monoclinic CaN$_6$ [#11]
functional: r2SCAN+SOC
conduction-band effective mass: 1.22 m_0

monoclinic V$_2$MoTe$_6$ [#12]
functional: DFT (r2SCAN)
remark: doubtful
electronic DOS in a window of about ±0.2 eV centered on the Fermi energy: 0.332 states/eV per atom

TiRh2Cu [P4/mmm]
functional: hybrid DFT (HSE06)
θ$_D$^el: 431.9 K

tetragonal HfPt$_2$Ag [#139]
functional: PET-OMat-S (machine-learned potential)
Voigt–Reuss–Hill shear modulus: 80.65 GPa
Hill-averaged Young's modulus: 211.7 GPa
elastic stiffness constant C$_{11}$: 246.9 GPa
elastic stiffness constant C$_{12}$: 153.7 GPa
elastic stiffness constant C$_{13}$: 152.0 GPa
elastic stiffness constant C$_{33}$: 291.9 GPa